Calculated properties

1. Hg2Mg3S4Se in I-4m2: PET-MAD-S 1.6 (machine-learned potential) modulus of rigidity (Hill average) 16.78 GPa, Young's modulus E in the Hill approximation 45.66 GPa, elastic modulus C11 83.33 GPa, elastic modulus C12 33.41 GPa, elastic modulus C13 48.24 GPa, elastic modulus C33 63.62 GPa